HSE06 hybrid DFT gives CuZn3Ni36O40 (P-1, triclinic) a calculated electronic band gap of 3.07 eV.